Calculations on MgZrZnSn (P-1) with r2SCAN meta-GGA yield a mean atomic volume of 19.5 Å³/atom.